Simulation summary

At the transition-state theory on r2SCAN+rVV10 with PBEsol's prefactor level, an isolated Zr atom adsorbed at the B-type ledge of Pd(111) (triangular microfacet geometry) (remark: this method missed its lab check on barriers; the adatom is metastable, as it's lower once it enters or rearranges the surface; the program warned about an electronic state; the slab's magnetism may be an artefact) shows a rate per path of descending the step by a hop (25 °C) of 1.7e-09 s⁻¹, a rate per path of descending the step by a hop (100 °C) of 2.7e-05 s⁻¹, a rate per path of descending the step by a hop (250 °C) of 1.7 s⁻¹ and a rate per path of descending the step by a hop (400 °C) of 760 s⁻¹.